Task: estimate the result of a collision-limit estimate on ωB97M-V//PBE0-D3(BJ) for the gas-phase reaction AlMeCl2(NMe3) → AlMeCl2 + NMe3 (remark: not checked against measurements).
Answer: upper bound on log10(k∞/s⁻¹) at 200 °C 2.0, upper bound on log10(k∞/s⁻¹) at 300 °C 5.0 and upper bound on log10(k∞/s⁻¹) at 400 °C 7.0

Task: estimate the hybrid DFT (HSE06) result for a Mg–Al defect pair (Mg(Ga)–Al(Ga)) in beta-gallium oxide in C2/m (charge 0, spin 1/2, on the Ga site with 6 O at a mean 2.00 Å and the Ga site with 6 O at a mean 2.00 Å, about C1 symmetry, nucleus: O with 3 Ga at 1.84 to 1.96 Å, 3.05 Å from the atom with the most spin).
Answer: ¹⁷O isotropic hyperfine coupling constant -3.54 MHz, anisotropic ¹⁷O hyperfine coupling constant b (A∥ = a + 2b) -3.83 MHz, CQ(¹⁷O) 4.71 MHz, EFG asymmetry parameter η 0.43, spin density integrated over the atom's Voronoi cell 0.020 electrons and net s-electron spin within the atom's projector augmented-wave sphere 0.001 electrons

Task: estimate the ωB97X-D3(BJ) result for the product complex of the gas-phase abstraction Ru(acac)2(CO)2 + OH → Ru(CH3C(O)CHC(CH2)O)(acac)(CO)2 + H2O (doublet; acac: acetylacetonate).
Answer: scissile C–H bond distance 2.88 Å, Mayer bond order for the carbon–hydrogen bond that undergoes cleavage in the reaction 0.00, O–H separation for the bond created by the reaction 0.98 Å and bond order (Mayer) of the O–H bond formed on going from reactants to products 0.99

Q: What does r2SCAN+rVV10 give for a shorted capacitor of polar (Pca21) HfO2 (001) between Pt(111) electrodes (8 cation planes thick, fcc Pt strained to fit the film, abrupt single-domain model, polarization counted from cubic fluorite) (remark: the same calculation in HSE06 missed its lab check; the electrode is strained by up to 6.2%; an electrode reconstructed)?
A: The hole barrier Φh at the interface with positive bound polarization charge is 1.46 eV.